DFT results

## reaction HI* → H* + I* on Ru(0001) precovered with 1.9 chd per nm², 1.59 nm² cell, chd: 1,3-cyclohexadiene
RPBE//rev-vdW-DF2 results
remark: any barrier to entering the layer is left out; the saddle is mainly another motion than the bond's breaking
ETS relative to the gas-phase reactant: 0.12 eV

## o-phase Hf₀.₅Zr₀.₅O₂ MIM stack (TiN(111) electrodes, O excess of 5.6 atoms nm⁻²), added Cl atom (bonded to 3 Ti at 2.35 to 2.63 Å and 2 Hf at 2.42 to 2.56 Å; 1.5 Å into the orthorhombic Hf0.5Zr0.5O2 from the electrode's outer plane that the polarization points towards) at Cl on O's site (1.5 Å into the orthorhombic Hf0.5Zr0.5O2 from the electrode's outer plane that the polarization points towards) in a stack
r2SCAN ΔSCF results
remark: atoms' shifts narrowly missed their lab check; one small model of the interface; the oxide has a head-to-head domain wall; the oxide's binding energies are probably too high
Cl 2p3/2 XPS peak position in binding energy (EF = 0, calibrated to one measured peak): 201.92 eV

## amorphous indium gallium oxide with an atomic In:Ga ratio of 3:1, O atom (neighbours In at 1.99 Å (which has 4 O), In at 2.08 Å (6 O), In at 2.11 Å (4 O); 3.26 Å from the defect) at an O vacancy with one H 3.2 Å away (charge -1; as H on metal; the missing O was bonded to 4 In; the metals nearest to the vacant site are In at 1.8 Å, In at 1.8 Å, In at 2.4 Å, In at 3.8 Å and In at 3.8 Å)
LAK ΔSCF on r2SCAN geometries results
remark: not checked against measurements; a learned potential made the glass; metals trap two of the electrons, and in HSE06 such forms are almost never as stable as charge +1; without the cell's charged background, about 0.2 eV higher per unit of positive charge
ΔEB(O 1s) with respect to the pristine-film O average: -0.82 eV

## [Ru(C₃H₃O₄)(H₂O)₄]⁺(aq), octahedral, singlet, ligand bound by 2 carboxyl O, protonated at carboxyl O; ligand, in any protonation state: malonate
B3LYP-D4/C-PCM with 12 explicit outer waters results
average distance from ruthenium to the coordinated carboxyl oxygen: 2.085 angstrom
average Ru–Ow bond distance: 2.153 angstrom
number of hydrogen bonds donated to outer-sphere water molecules: 9
number of H-bonds accepted from outer-shell waters: 5